Computed values

compound & case & method & remark & result \\
\hline
otherwise H-covered 4H-SiC(0001) with bilayer steps & reaction SiH2Cl2(g) → SiH2Cl* + Cl* (dissociative adsorption) at two neighbouring atoms of a step's edge (bare C and bare C), 2.62 nm² cell & HSE06-D3(BJ)//r2SCAN+rVV10 & not checked against measurements & adsorption energy before reaction (negative if bound) -0.49 eV; reaction energy (from the separated reactants to the product) -2.09 eV \\
amorphous HfO2 with 6.7×10¹⁴ F atoms/cm² & ligand transfer F* + HCOOH → HCOO* + HF, which hands HCOO to a top Hf atom (originally bonded to 5 F and 1 O), 1.19 nm² surface cell & RPBE//r2SCAN+rVV10 & not checked against measurements; one patch of a glass that a learned potential made; the surface is metastable, as it has a lower form & adsorption energy before reaction (negative if bound) -0.75 eV; reaction energy (from the separated reactants to the separated products) 0.14 eV; reaction energy (from the separated reactants to the adsorbed products, before desorption) 0.10 eV; desorption energy of the gaseous product 0.04 eV; reaction energy (from the separated reactants to the separated products, in the surface's lowest form found) 0.22 eV \\
bare β-Ga2O3(010) & ligand transfer O* + PCl3 → O-PCl2* + Cl*, which hands Cl to a top Ga atom (originally bonded to 3 O), 1.37 nm² cell & ωB97M-V//r2SCAN+rVV10 & not checked against measurements; the surface is metastable, as it has a lower form & adsorption energy before reaction (negative if bound) -1.18 eV; reaction energy (from the separated reactants to the product) -3.54 eV \\
(0001) surface of β-Si3N4 covered by 6.0 NH2 and 6.0 NH per nm² & reaction N-H* + HfCp(NMe2)3 → N-Hf(NMe2)3* + CpH (first ligand exchange), 1.50 nm² surface cell & ωB97M-V//r2SCAN+rVV10 & not checked against measurements & adsorption energy before reaction (negative if bound) -0.86 eV; reaction energy (from the separated reactants to the separated products) 0.35 eV; reaction energy (from the separated reactants to the separated products, at the best site found) 0.13 eV; reaction energy (from the separated reactants to the adsorbed products, before desorption) -0.09 eV; desorption energy of the gaseous product 0.44 eV \\
H-terminated Si(110) & reaction SiCl4(g) + H* → SiCl3* + HCl(g) (exchange with a surface group; the two bonds swap partners) at a surface Si atom, 1.25 nm² surface cell & HSE06-D3(BJ)//r2SCAN+rVV10 & not checked against measurements & adsorption energy before reaction (negative if bound) -0.41 eV; reaction energy (from the separated reactants to the separated products) 0.47 eV; reaction energy (from the separated reactants to the adsorbed products, before desorption) 0.24 eV; desorption energy of the gaseous product 0.23 eV \\
hydroxylated α-quartz SiO2(0001) surface with a geminal silanol density of 9.7 OH/nm² & etch step (*O)2Si(OH)2 + HI(g) → (*O)2SiI(OH) + H2O(g) (HI replacing OH), 1.44 nm² surface cell & r2SCAN+rVV10 & not checked against measurements & adsorption energy before reaction (negative if bound) -0.25 eV; reaction energy (from the separated reactants to the separated products) 0.74 eV; reaction energy (from the separated reactants to the adsorbed products, before desorption) 0.18 eV; desorption energy of the gaseous product 0.55 eV \\
hydrogen-terminated Si(001)-2×1 surface & reaction SiCl4(g) + H* → SiCl3* + HCl(g) (exchange with a surface group; the two bonds swap partners) at a surface Ge atom next to Si, 2.36 nm² surface cell & r2SCAN+rVV10 & not checked against measurements & adsorption energy before reaction (negative if bound) -0.29 eV; reaction energy (from the separated reactants to the separated products) 0.32 eV \\
H-covered InP(001)-2×2 & reaction GaCH3(g) + H* → GaH(CH3)* (insertion in a surface bond) at a surface P atom, one H on each dimer, 1.39 nm² cell & RPBE//r2SCAN+rVV10 & not checked against measurements & adsorption energy before reaction (negative if bound) -0.03 eV; reaction energy (from the separated reactants to the product) -0.87 eV \\
hydroxylated (111) surface of MgO with 13.1 bridging OH nm⁻² & reaction O-Mg(C5H5)* + H2O → O-Mg(OH)* + CpH (co-reactant's ligand exchange; following O-H* + MgCp2 → O-Mg(C5H5)* + CpH; the grafted Mg is bonded to one O and two OH of the surface), 0.91 nm² surface cell & r2SCAN+rVV10 & not checked against measurements & adsorption energy before reaction (negative if bound) -0.78 eV; reaction energy (from the separated reactants to the separated products) 0.37 eV; reaction energy (from the separated reactants to the adsorbed products, before desorption) 0.00 eV; desorption energy of the gaseous product 0.37 eV \\
m-ZrO2(-111) surface hydroxylated with 4.5 bridge-bonded OH per nm² & reaction O-Hf(NMe2)3* + H2O → O-Hf(NMe2)2(OH)* + HNMe2 (co-reactant's ligand exchange; following O-H* + Hf(NMe2)4 → O-Hf(NMe2)3* + HNMe2; the grafted Hf is bonded to two O of the surface), 1.33 nm² surface cell & HSE06-D3(BJ)//r2SCAN+rVV10 & not checked against measurements & adsorption energy before reaction (negative if bound) -1.19 eV; reaction energy (from the separated reactants to the separated products) -0.64 eV; reaction energy (from the separated reactants to the separated products, at the best site found) -0.76 eV; reaction energy (from the separated reactants to the adsorbed products, before desorption) -0.82 eV; desorption energy of the gaseous product 0.18 eV \\
pristine Rh(111) surface & reaction MoF6 → MoF5* + F* (dissociative adsorption), 0.99 nm² surface cell & r2SCAN+rVV10 & not checked against measurements; r2SCAN+rVV10's magnetism here may be an artefact & adsorption energy before reaction (negative if bound) -1.58 eV; reaction energy (from the separated reactants to the product) -1.29 eV; reaction energy (from the separated reactants to the product, at the best site found) -1.42 eV \\
bare wurtzite ZnO(10-10) & ligand transfer O* + SO2Cl2 → O-SO2Cl* + Cl*, which hands Cl to a top Zn atom (originally bonded to 3 O), 1.34 nm² cell & r2SCAN+rVV10 & not checked against measurements & adsorption energy before reaction (negative if bound) -0.81 eV; reaction energy (from the separated reactants to the product) -3.12 eV \\
H-covered diamond(001)-2×1 & reaction H(g) + H* → H2(g) (abstraction by a radical) at a surface C atom, 1.01 nm² cell & HSE06-D3(BJ)//r2SCAN+rVV10 & not checked against measurements & adsorption energy before reaction (negative if bound) 0.01 eV; reaction energy (from the separated reactants to the separated products) 0.11 eV; reaction energy (from the separated reactants to the adsorbed products, before desorption) 0.03 eV; desorption energy of the gaseous product 0.08 eV \\
hydrogen-passivated (2×1) reconstruction of the germanium (001) surface, outside the reaction site & reaction AsH2C(CH3)3(g) → AsHC(CH3)3* + H* (dissociative adsorption) at the two atoms of one dimer (bare Ge and bare Ge), 2.56 nm² surface cell & r2SCAN+rVV10 & not checked against measurements & adsorption energy before reaction (negative if bound) -1.21 eV; reaction energy (from the separated reactants to the product) -2.09 eV \\
hydroxylated hexagonal La2O3(0001) with a surface OH concentration of 10.0 × 10¹⁴ cm⁻² & reaction O-H* + SiMe3(NMe2) → O-SiMe3* + HNMe2 (first ligand exchange), 1.20 nm² surface cell & ωB97M-V//r2SCAN+rVV10 & not checked against measurements & adsorption energy before reaction (negative if bound) -0.79 eV; reaction energy (from the separated reactants to the separated products) -1.13 eV; reaction energy (from the separated reactants to the adsorbed products, before desorption) -1.78 eV; desorption energy of the gaseous product 0.65 eV \\
pristine Co(0001) surface & reaction EtSH → SEt* + H* (dissociative adsorption), 0.84 nm² surface cell & rev-vdW-DF2//r2SCAN+rVV10 & not checked against measurements & adsorption energy before reaction (negative if bound) -1.27 eV; reaction energy (from the separated reactants to the product) -2.11 eV; reaction energy (from the separated reactants to the product, at the best site found) -2.28 eV \\